DFT results

At the r²SCAN level, Zn5Ni (R32) shows a lowest optical phonon frequency at Γ (imaginary shown as negative) of 105.5 cm⁻¹.